With PBE, we obtain for Mg2CrSeO8 (space group Amm2, #38) (fixed Mg2CrWO8 cell) a calculated band gap of 2.61 eV.
Calculations on a 2D sheet of Bi2Br3I3 with r²SCAN yield a calculated band gap of 3.03 eV.
Calculations on PdPt3SiGe3 (space group Pm) (-1% biaxial strain in the (001) plane) with PBE yield a calculated band gap of 0.00 eV.
Calculations on ZrGeSiO6 (space group P2) with HSE06@PBE yield a calculated band gap of 6.39 eV.